DFT results

Calculations on KRuH₂Br₈ (C2/m) with r²SCAN+rVV10 shifted to the HSE06 gap yield a refractive index n (λ → ∞) of 2.60, an electronic dielectric constant of 6.78, a RI at 589 nm of 1.61, a birefringence Δn at long wavelengths of 0.438, a birefringence at 589 nm of 1.363 and an absorption threshold for vertical transitions at α = 1 μm⁻¹ of 0.87 eV.